First-principles data

With transition-state theory on optB88-vdW//r2SCAN+rVV10, we obtain for MoOCl4 adsorbed on a full inhibitor layer of bis(dimethylamino)dimethylsilane (bound by SiMe2(NMe2)2 → SiC4H12N* + C2H6N*; 1.1 per nm²) on bare TiN(100) (1.78 nm² cell) (remark: not checked against measurements; with estimated vibrations) a Arrhenius activation energy of molecular desorption (400 °C) of 4.92 eV, a log10 of the rate constant of molecular desorption in s⁻¹ (250 °C) of -28.5, a log10 of the rate constant of molecular desorption in s⁻¹ (400 °C) of -17.9 and a log10 of the rate constant of molecular desorption in s⁻¹ (550 °C) of -11.2.

With transition-state theory on HSE06-D3(BJ)//r2SCAN+rVV10, we obtain for MoCl5 adsorbed on a full inhibitor layer of HCOOH (bound by HCOOH + OH* → CHO2* + H2O; 4.1 per nm²) on amorphous SiO2 surface with an OH density of 4.1 nm⁻² (surface cell area 1.45 nm²) (remark: not checked against measurements; one patch of a glass that a learned potential made; the slab has a lower form; with estimated vibrations) a Arrhenius activation energy of molecular desorption (400 °C) of 0.90 eV, a log10 of the rate constant of molecular desorption in s⁻¹ (250 °C) of 8.9, a log10 of the rate constant of molecular desorption in s⁻¹ (400 °C) of 10.8 and a log10 of the rate constant of molecular desorption in s⁻¹ (550 °C) of 12.0.

With transition-state theory on r2SCAN+rVV10, we obtain for HfI4 adsorbed on a full inhibitor layer of pyridine (bound by pyridine → C5H4N* + ½ H2; 4.7 per nm²) on bare Cu(111) (1.48 nm² cell) (remark: not checked against measurements; with estimated vibrations) a Arrhenius activation energy of molecular desorption (250 °C) of 0.49 eV, a log10 of the prefactor of molecular desorption in s⁻¹ (250 °C) of 17.8, a log10 of the rate constant of molecular desorption in s⁻¹ (150 °C) of 11.9 and a log10 of the rate constant of molecular desorption in s⁻¹ (250 °C) of 13.0.

With transition-state theory on rev-vdW-DF2//r2SCAN+rVV10, we obtain for MoCl5 adsorbed on a full inhibitor layer of acetylacetone (enol) (bound by Hacac → C5H7O2* + ½ H2; 3.3 per nm²) on Mo(110) (clean surface) (surface cell area 1.54 nm²) (remark: not checked against measurements; each molecule is taken to wait as the bound ion; the adsorbed precursor is ionized, so this holds only at about one per cell; with estimated vibrations) a Arrhenius activation energy of molecular desorption (400 °C) of 1.33 eV, a log10 of the rate constant of molecular desorption in s⁻¹ (250 °C) of 4.0, a log10 of the rate constant of molecular desorption in s⁻¹ (400 °C) of 6.9 and a log10 of the rate constant of molecular desorption in s⁻¹ (550 °C) of 8.7.

Calculations on Hf(NO3)4 adsorbed on amorphous Al2O3 with 7.2 OH per nm² (1.11 nm² cell) with transition-state theory on HSE06-D3(BJ)//r2SCAN+rVV10 (remark: not checked against measurements; includes a surface proton's move; one patch of a glass that a learned potential made; the slab has a lower form) yield a Arrhenius activation energy of molecular desorption (250 °C) of 2.14 eV, a log10 of the rate constant of molecular desorption in s⁻¹ (150 °C) of -5.6, a log10 of the rate constant of molecular desorption in s⁻¹ (250 °C) of -0.7, a log10 of the rate constant of molecular desorption in s⁻¹ (350 °C) of 2.6 and a log10 of the rate constant of molecular desorption in s⁻¹ (450 °C) of 4.9.

With transition-state theory on rev-vdW-DF2//r2SCAN+rVV10, we obtain for tetrakis(dimethylamido)molybdenum adsorbed on Pt(111) (clean surface) (surface cell area 1.07 nm²) (remark: this method missed its lab check on desorption; its electronic state is in doubt) a Arrhenius activation energy of molecular desorption (250 °C) of 3.39 eV, a log10 of the rate constant of molecular desorption in s⁻¹ (150 °C) of -17.3, a log10 of the rate constant of molecular desorption in s⁻¹ (250 °C) of -9.6, a log10 of the rate constant of molecular desorption in s⁻¹ (350 °C) of -4.3 and a log10 of the rate constant of molecular desorption in s⁻¹ (450 °C) of -0.6.

Calculations on bis(tert-butylimido)bis(dimethylamido)molybdenum adsorbed on a full inhibitor layer of (dimethylamino)trimethylsilane (bound by SiMe3(NMe2) → SiC5H14N* + ½ H2; 2.0 per nm²), less one molecule per cell, on W(110) (clean surface) (surface cell area 1.48 nm²) with transition-state theory on r2SCAN+rVV10 (remark: not checked against measurements; the inhibitors move aside, over an unknown barrier; with estimated vibrations) yield a Arrhenius activation energy of molecular desorption (250 °C) of 3.42 eV, a log10 of the prefactor of molecular desorption in s⁻¹ (250 °C) of 23.5, a log10 of the rate constant of molecular desorption in s⁻¹ (150 °C) of -17.3, a log10 of the rate constant of molecular desorption in s⁻¹ (250 °C) of -9.5 and a log10 of the rate constant of molecular desorption in s⁻¹ (350 °C) of -4.2.

Calculations on MoCl5 adsorbed on a full inhibitor layer of 1,2,4-triazole (bound by triazole + NH2* → C2H2N3* + NH3; 3.4 per nm²), less one molecule per cell, on amorphous Si3N4 with 4.3 NH2 and 4.3 NH per nm² (1.16 nm² cell) with transition-state theory on rev-vdW-DF2//r2SCAN+rVV10 (remark: not checked against measurements; one patch of a glass that a learned potential made; the slab has a lower form; with estimated vibrations) yield a Arrhenius activation energy of molecular desorption (400 °C) of 1.45 eV, a log10 of the rate constant of molecular desorption in s⁻¹ (250 °C) of 4.2, a log10 of the rate constant of molecular desorption in s⁻¹ (400 °C) of 7.3 and a log10 of the rate constant of molecular desorption in s⁻¹ (550 °C) of 9.3.

With transition-state theory on ωB97M-V//r2SCAN+rVV10, we obtain for tetrakis(dimethylamido)hafnium adsorbed on a full inhibitor layer of iodoethane (bound by EtI → C2H5* + I*; 1.7 per nm²), less one molecule per cell, on amorphous HfO2 with 6.7 OH per nm² (1.19 nm² cell) (remark: not checked against measurements; one patch of a glass that a learned potential made; with estimated vibrations) a Arrhenius activation energy of molecular desorption (250 °C) of 1.66 eV, a log10 of the rate constant of molecular desorption in s⁻¹ (150 °C) of 2.9, a log10 of the rate constant of molecular desorption in s⁻¹ (250 °C) of 6.7 and a log10 of the rate constant of molecular desorption in s⁻¹ (350 °C) of 9.3.

Calculations on bis(ethylcyclopentadienyl)ruthenium adsorbed on a full inhibitor layer of trimethoxy(propyl)silane (bound by Si(nPr)(OMe)3 + H* → SiC5H13O2* + CH4O; 1.6 per nm²), less one molecule per cell, on amorphous Ta2O5 surface with an OH density of 4.7 nm⁻² (surface cell area 1.27 nm²) with transition-state theory on r2SCAN+rVV10 (remark: not checked against measurements; one patch of a glass that a learned potential made; the slab has a lower form; with estimated vibrations) yield a Arrhenius activation energy of molecular desorption (250 °C) of 1.05 eV, a log10 of the prefactor of molecular desorption in s⁻¹ (250 °C) of 18.2, a log10 of the rate constant of molecular desorption in s⁻¹ (150 °C) of 5.7, a log10 of the rate constant of molecular desorption in s⁻¹ (250 °C) of 8.1 and a log10 of the rate constant of molecular desorption in s⁻¹ (350 °C) of 9.7.

With transition-state theory on r2SCAN+rVV10, we obtain for HfCl4 adsorbed on a full inhibitor layer of bis(dimethylamino)dimethylsilane (bound by SiMe2(NMe2)2 → SiC6H17N2* + ½ H2; 1.9 per nm²), less one molecule per cell, on Ru(0001) (clean surface) (surface cell area 1.57 nm²) (remark: not checked against measurements; with estimated vibrations) a Arrhenius activation energy of molecular desorption (250 °C) of 3.11 eV, a log10 of the prefactor of molecular desorption in s⁻¹ (250 °C) of 17.6, a log10 of the rate constant of molecular desorption in s⁻¹ (150 °C) of -19.5, a log10 of the rate constant of molecular desorption in s⁻¹ (250 °C) of -12.4 and a log10 of the rate constant of molecular desorption in s⁻¹ (350 °C) of -7.6.